Simulation summary

crystal, case, theory, remark, result
amorphous InGaZnO4 with a low mass density of 4.75 g cm⁻³, "In atom (bonded to 5 O; 3.00 Å from the defect) at interstitial H (charge -1; as H on metal; nearest metals Ga at 1.5 Å, In at 3.0 Å, Ga at 3.2 Å, Ga at 3.4 Å and Ga at 3.5 Å)", HSE06 on r2SCAN geometries, "such values missed their lab check, which had only other elements; a learned potential made the glass; usually not the lowest form at this charge", ¹¹⁵In C_Q 237 MHz
amorphous oxide with a metal composition of In:Ga:Zn = 2:1:3, "In atom (bonded to 6 O at 2.03 to 2.39 Å), quenched, defect-free, sample ID 2", DFT-r2SCAN, "such values missed their lab check, which had only other elements; a learned potential made the glass; the sign means little, as η is near 1", ¹¹⁵In C_Q 207 MHz; ηQ 0.91
a-In2O3, "In atom (bonded to 5 O and 1 H; to 5 O without the defect; 2.03 Å from the defect) at interstitial H (charge -1; as H on metal; nearest metals In at 1.8 Å, In at 2.0 Å, In at 3.1 Å, In at 3.4 Å and In at 3.4 Å)", DFT-r2SCAN, "such values missed their lab check, which had only other elements; a learned potential made the glass; usually not the lowest form at this charge; includes a lasting rearrangement of the glass; the sign means little, as η is near 1", ¹¹⁵In C_Q 146 MHz; ηQ 0.98
amorphous oxide with a metal composition of In:Ga:Zn = 3:1:2, "In atom (bonded to 5 O at 2.06 to 2.19 Å), quenched, defect-free, sample ID 1", HSE06 on r2SCAN geometries, "such values missed their lab check, which had only other elements; a learned potential made the glass", ¹¹⁵In C_Q 139 MHz
amorphous In-Ga-Zn oxide (In:Ga:Zn = 4:1:1), "In atom (bonded to 5 O; 2.55 Å from the defect) at interstitial H (charge -1; as a hydroxyl; nearest metals In at 2.4 Å, In at 2.4 Å, In at 2.5 Å, In at 2.9 Å and Ga at 3.0 Å)", LAK on r2SCAN geometries, "such values missed their lab check, which had only other elements; a learned potential made the glass; metals trap two of the electrons, and in HSE06 such forms are almost never as stable as charge +1; includes a lasting rearrangement of the glass", ¹¹⁵In C_Q 293 MHz
amorphous ternary oxide containing indium and gallium in a mole ratio of 3 to 1, "In atom (bonded to 5 O at 2.14 to 2.18 Å), quenched, defect-free, sample ID 1", r2SCAN with semicore states, "such values missed their lab check, which had only other elements; a learned potential made the glass", ¹¹⁵In C_Q 253 MHz
amorphous ternary oxide containing indium and zinc in a mole ratio of 2 to 1, "In atom (bonded to 5 O at 2.04 to 2.33 Å), quenched, defect-free, sample ID 1", HSE06 on r2SCAN geometries, "such values missed their lab check, which had only other elements; a learned potential made the glass", ¹¹⁵In C_Q -175 MHz
amorphous oxide with a metal composition of In:Ga:Zn = 1:1:2, "In atom (bonded to 5 O at 2.08 to 2.24 Å), quenched, defect-free, sample ID 5", DFT-r2SCAN, "such values missed their lab check, which had only other elements; a learned potential made the glass", ¹¹⁵In C_Q 75 MHz; ηQ 0.64
amorphous oxide with a metal composition of In:Ga:Zn = 5:1:3, "In atom (bonded to 5 O; 3.89 Å from the defect) at an O vacancy holding one H (charge -1; as H on metal; the missing O was bonded to 1 Ga and 2 Zn; nearest metals In at 1.6 Å, In at 1.8 Å, Zn at 1.9 Å, Zn at 3.5 Å and In at 3.6 Å)", LAK on r2SCAN geometries, "such values missed their lab check, which had only other elements; a learned potential made the glass; it may ionize in a larger cell; metals trap two of the electrons, and in HSE06 such forms are almost never as stable as charge +1", ¹¹⁵In C_Q -190 MHz
amorphous oxide with a metal composition of In:Ga:Zn = 10:1:1, "In atom (bonded to 6 O; 3.92 Å from the defect) at interstitial H (charge -1; as H on metal; nearest metals In at 1.8 Å, In at 2.7 Å, In at 2.7 Å, In at 3.1 Å and In at 3.1 Å)", HSE06 on r2SCAN geometries, "such values missed their lab check, which had only other elements; a learned potential made the glass; usually not the lowest form at this charge", ¹¹⁵In C_Q -237 MHz
amorphous oxide with a metal composition of In:Ga:Zn = 3:1:1, "In atom (neighbours O at 2.06, 2.17, 2.20 and 2.44 Å; H at 1.75 Å; nearest metal Zn at 3.07 Å; 1.75 Å from the defect) at an O vacancy holding two H (charge 0; as two H on metals; the missing O was bonded to 1 In and 3 Zn; nearest metals Zn at 1.9 Å, Zn at 2.1 Å, In at 2.1 Å, Zn at 2.8 Å and Zn at 3.3 Å)", HSE06 on r2SCAN geometries, "such values missed their lab check, which had only other elements; a learned potential made the glass", ¹¹⁵In C_Q -365 MHz; ηQ 0.30
amorphous oxide with a metal composition of In:Ga:Zn = 2:2:1, "In atom (bonded to 6 O; to 5 O without the defect; 3.72 Å from the defect) at interstitial H (charge -1; as H on metal; nearest metals Ga at 1.6 Å, In at 2.7 Å, Zn at 2.8 Å, In at 3.1 Å and Ga at 3.5 Å)", DFT-r2SCAN, "such values missed their lab check, which had only other elements; a learned potential made the glass; usually not the lowest form at this charge; includes a lasting rearrangement of the glass; the sign means little, as η is near 1", ¹¹⁵In C_Q -159 MHz; ηQ 0.95
amorphous oxide with a metal composition of In:Ga:Zn = 2:1:1, "In atom (with a share of the trapped electrons; neighbours O at 2.08, 2.11, 2.21 and 2.27 Å; nearest metal In at 3.03 Å; 2.26 Å from the defect) at an O vacancy holding one H (charge -1; as H on metal; the missing O was bonded to 2 In and 1 Ga; nearest metals In at 1.9 Å, Ga at 2.1 Å, In at 2.3 Å, Zn at 2.7 Å and Zn at 3.2 Å)", HSE06 on r2SCAN geometries, "such values missed their lab check, which had only other elements; a learned potential made the glass; it may ionize in a larger cell; metals trap two of the electrons, and in HSE06 such forms are almost never as stable as charge +1", ¹¹⁵In C_Q 215 MHz; ηQ 0.13